Computed values

gaseous VH(vinyl)3, name: hydridotrivinylvanadium by G0W0@ωB97X-D3(BJ)//ωB97X-D3(BJ) (remark: not checked against measurements) → ionisation energy of occupied level 7, counted from the highest, degenerate levels grouped 10.4 eV, ionisation energy of occupied level 8, counted from the highest, degenerate levels grouped 10.4 eV, ionisation energy of occupied level 9, counted from the highest, degenerate levels grouped 11.0 eV, ionisation energy of occupied level 10, counted from the highest, degenerate levels grouped 11.0 eV, ionisation energy of occupied level 11, counted from the highest, degenerate levels grouped 11.1 eV, ionisation energy of occupied level 12, counted from the highest, degenerate levels grouped 13.3 eV
gaseous PMe2(OtBu), name: (tert-butoxy)dimethylphosphine by G0W0@ωB97X-D3(BJ)//ωB97X-D3(BJ) → ionisation energy of occupied level 7, counted from the highest, degenerate levels grouped 13.2 eV, ionisation energy of occupied level 8, counted from the highest, degenerate levels grouped 13.9 eV, ionisation energy of occupied level 9, counted from the highest, degenerate levels grouped 14.1 eV, ionisation energy of occupied level 10, counted from the highest, degenerate levels grouped 14.5 eV, ionisation energy of occupied level 11, counted from the highest, degenerate levels grouped 14.8 eV, ionisation energy of occupied level 12, counted from the highest, degenerate levels grouped 15.5 eV
gaseous MoBr(CO)4, name: bromotetracarbonylmolybdenum by G0W0@ωB97X-D3(BJ)//ωB97X-D3(BJ) (remark: not checked against measurements) → ionisation energy of occupied level 7, counted from the highest, degenerate levels grouped 10.4 eV, ionisation energy of occupied level 8, counted from the highest, degenerate levels grouped 10.8 eV, ionisation energy of occupied level 9, counted from the highest, degenerate levels grouped 11.3 eV, ionisation energy of occupied level 10, counted from the highest, degenerate levels grouped 11.5 eV, ionisation energy of occupied level 11, counted from the highest, degenerate levels grouped 14.6 eV, ionisation energy of occupied level 12, counted from the highest, degenerate levels grouped 15.4 eV
gaseous CoCp(CO)(py), name: carbonyl(cyclopentadienyl)(pyridine)cobalt by G0W0@ωB97X-D3(BJ)//ωB97X-D3(BJ) (remark: not checked against measurements; a ground state's spin is unsure) → ionisation energy of occupied level 7, counted from the highest, degenerate levels grouped 8.0 eV, ionisation energy of occupied level 8, counted from the highest, degenerate levels grouped 8.4 eV, ionisation energy of occupied level 9, counted from the highest, degenerate levels grouped 9.4 eV, ionisation energy of occupied level 10, counted from the highest, degenerate levels grouped 9.7 eV, ionisation energy of occupied level 11, counted from the highest, degenerate levels grouped 10.3 eV, ionisation energy of occupied level 12, counted from the highest, degenerate levels grouped 10.3 eV